Simulation summary

GGA-PBEsol predicts that Mg2HgIn2Si in No. 6 has a formation energy per atom of -0.03 eV atom⁻¹.

GFN1-xTB (tight binding) gives Ti4VCN4 in No. 160 (+1% uniaxial strain along [0001]) a volume per atom of 8.8 Å³/atom.

GGA-PBEsol gives SrHfO3 in Imma a min. optical phonon freq. at Γ (imag. as negative) of 72.39 cm⁻¹, an average electronic part of the relative permittivity of 4.435 and a directionally averaged long-wavelength refractive index of 2.106.

HSE predicts that a nanosheet of GeSb2Se4 (remark: doubtful) has a valence band maximum below the vacuum level of 5.81 eV.

rev-vdW-DF2 predicts that beta-Pb3P2O8 in No. 166 (+2% biaxial strain in the (11-20) plane) has a lattice parameter a of 5.550 Å, a lattice parameter c of 20.66 Å, a density of 7.484 g cm⁻³, an average nearest-neighbour interatomic distance of 1.764 Å, a shortest bond length from Pb to its first coordination sphere of 2.386 Å and a longest Pb bond length in the first coordination shell of 2.625 Å. In experiments on unstrained Pb3P2O8 (low-temperature monoclinic, C2/c), the density is 7.38 g/cm³ (single crystal, directly measured density).

GW (G0W0 from PBEsol) predicts that Al4TeSe2S in P3m1 (on the lattice of Ga4TeSe2S) has a theoretical minimum direct band gap of 2.294 eV.

GW (G0W0 from PBE) predicts that rock-salt barium monoselenide has a theoretical minimum direct band gap of 3.310 eV. When it is measured, the smallest direct gap is 3.66 eV (NaCl structure, 2 K, at X).

SevenNet-0 (machine-learned potential) predicts that GdZnTl in No. 194 (+1.6% biaxial strain in the (0001) plane) has an E(ε) − E(0) of 2.299 meV per atom and an average in-plane stress (tensile positive) of 0.931 GPa.

PET-OMat-S (machine-learned potential) predicts that BiSc2AlO6 in No. 146 has a min. optical phonon freq. at Γ (imag. as negative) of 107.0 cm⁻¹.

PET-OMat-S (machine-learned potential) predicts that MgZn3S4 in P3m1 (+1.5% biaxial strain in the (0001) plane) (remark: without LO-TO splitting) has an ω_max(Γ) of 372 cm⁻¹.

PBE0@PBE predicts that Li2BiNbO6 in No. 146 (-1.5% biaxial strain in the (0001) plane) has a theoretical Eg of 3.85 eV.

GGA-PBEsol predicts that AgIn2Sn2 in No. 139 has a N(E) within ~0.2 eV of EF of 0.412 states/eV per atom.

GGA-PBEsol predicts that MgCd3Zn2Te6 in No. 156 (-1% biaxial strain in the (0001) plane) has a strain along the (0001) plane normal of 0.695 %.

GGA-PBE gives Ga3P2As in P3m1 a volume per atom of 21.8 Å³/atom.

GGA-PBEsol predicts that Au2GeO2 in C2/c has a volume per atom of 15.6 Å³/atom.

MS2 gives ScTaB4 in Pmmm a N(E) within ~0.2 eV of EF of 0.112 states/eV per atom.